Calculated properties

compound & symmetry & system & functional & remark & result & experiment \\
\hline
zinc-blende cadmium monosulfide & - & ε = +2% along [110], all other strain components zero & DFT-PBEsol & - & theoretical energy gap 0.90 eV & unstrained CdS (sphalerite, F-43m): band gap 2.42 eV (298 K) \\
Al3 O6 Y1 & R3 & +2.25% strain applied along the [0001] axis & DFT-PBEsol & without LO-TO splitting & top zone-centre optical mode 730 cm^-1 & - \\
Ag1 Cu1 Hf1 In1 & F-43m & - & DFT-r2SCAN & - & cell volume per atom 17.6 Å³ per atom & - \\
I6 Li1 Tl2 Y1 & Fm-3m & - & DFT-HSE06 & - & calculated density 5.094 g/cm3; average nearest-neighbor distance 3.180 Å; lattice parameter along the a axis 11.82 Å; average distance from the Tl site to its 12 nearest neighbors 4.179 Å & - \\
Al4 Ir2 Mo1 Nb1 & P-4m2 & - & PET-OMat-S (machine-learned potential) & - & lowest optical-branch frequency at the BZ center (negative for an imaginary mode) 71.19 cm^-1 & - \\
MoSi2-type Au$_2$Al & I4/mmm & biaxially strained by -0.5% in the (001) plane & MACE-MPA-0 (machine-learned potential) & - & cell volume per atom 16.9 Å³ per atom & - \\
Au1 O6 Sc1 Sr2 & Fm-3m & - & DFT-HSE06 & - & lowest optical-branch frequency at the BZ center (negative for an imaginary mode) -140.1 cm^-1 & - \\
Mg5 S2 Se2 Te2 Zn1 & P1 & - & rMS-RPBEl & doubtful: it includes the strain energy of another functional's geometry & enthalpy of formation -1.06 eV/atom & - \\
N6 Zn1 & C2 & +2% strain applied along the [100] axis & DFT-r2SCAN & - & cell volume per atom 14.1 Å³ per atom & - \\
Al1 Fe1 Mn1 Mo1 & P4mm & biaxially strained by +1.2% in the (100) plane & MACE-MPA-0 (machine-learned potential) & - & lowest optical-branch frequency at the BZ center (negative for an imaginary mode) 132.0 cm^-1 & - \\
ordered W$_{0.75}$Mo$_{0.25}$N & P3m1 & - & vdW-DF2 & doubtful: it includes the strain energy of another functional's geometry & enthalpy of formation -0.23 eV/atom & - \\
Al5 Co1 Y1 & P4/mmm & - & OFR2 & - & density of states within about 0.2 eV of the Fermi energy 0.271 states/eV per atom & - \\
Al3 As2 In1 Sb2 & R3m & same cell size and shape as InGa$_3$Sb$_2$As$_2$ & HSEsol & - & theoretical min. direct gap 0.990 eV & - \\
SrBaBr2 & R-3m & - & DFT-r2SCAN & - & density of states within about 0.2 eV of the Fermi energy 0.561 states/eV per atom; Fermi velocity averaged over the Fermi surface 2.360 10⁵ m/s & - \\
Ca1 Ga2 Ge1 Pd1 & I4mm & - & RPA@r²SCAN & doubtful: it includes the strain energy of another functional's geometry & enthalpy of formation -0.60 eV/atom & - \\
C1 Ti1 Zr2 & P-6m2 & - & SevenNet-0 (machine-learned potential) & - & G$_{Hill}$ 28.08 GPa; Young's modulus (Voigt–Reuss–Hill average) 77.05 GPa; elastic modulus C$_{11}$ 191.2 GPa; elastic modulus C$_{12}$ 101.6 GPa; elastic modulus C$_{13}$ 63.51 GPa; elastic modulus C$_{33}$ 114.1 GPa & - \\